Q: What does transition-state theory on rev-vdW-DF2//r²SCAN+rVV10 give for the reaction O-H* + SiMe4 → O-SiMe3* + CH4 (first ligand exchange) on α-cristobalite SiO₂(101) surface with 4.9 single silanol groups/nm² (1.63 nm² surface cell) (remark: r2SCAN+rVV10 missed its lab check on barriers)?
A: The log10 of the number of barrier crossings per second per free site from the gas at 1 Torr and 100 °C is -17.1, the log10 of the number of barrier crossings per second per free site from the gas at 1 Torr and 200 °C is -13.3, the log10 of the number of barrier crossings per second per free site from the gas at 1 Torr and 300 °C is -10.8, the log10 of the number of barrier crossings per second per free site from the gas at 1 Torr and 400 °C is -9.0, the log_10 k(100 °C) for barrier crossing by the adsorbed reactant (k in s⁻¹) is -11.2 and the log_10 k(200 °C) for barrier crossing by the adsorbed reactant (k in s⁻¹) is -6.4.